DFT results

rhombohedral perovskite CsGeBr3 by r2SCAN meta-GGA -> volume 36 Å^3/atom
ordered Sn0.375Ge0.375Si0.25 [Pmm2], ε_[010] = +2%, uniaxial by GGA-PBEsol -> volume 27 Å^3/atom